DFT results

Ta2CrFe [#123] | BEEF-vdW | mean density of states in a window of roughly ±0.2 eV centred on E<sub>F</sub>: 0.733 states/eV per atom | mean magnitude of the group velocity on the Fermi surface: 2.640 10⁵ m/s | spin polarisation near the Fermi level: 18.04 % | maximum local spin moment: 0.668 μ_B
InY<sub>2</sub>RbS<sub>4</sub> [P-6m2, No. 187], -2% equibiaxial strain in (11-20) | DFT-PBEsol | frequency of the lowest Γ-point optical mode (negative values denote imaginary frequencies): 47.71 cm⁻¹ | average ε<sub>∞</sub>: 6.719 | long-wavelength refractive index n<sub>∞</sub> averaged over polarisation directions: 2.592